Simulation summary

- low-cristobalite SiO₂(101) carrying 4.9 NH₂ per 100 Å², reaction N-H* + AlMe3 → N-AlMe2* + CH4 (first ligand exchange), 1.63 nm² supercell: rev-vdW-DF2//r2SCAN+rVV10 (remark: r2SCAN+rVV10 missed its lab check on barriers; the surface is metastable, as it has a lower form) reaction barrier with respect to the adsorbed initial state 1.17 eV, transition-state energy relative to the separated reactants -0.24 eV, reverse activation energy relative to the adsorbed products 1.39 eV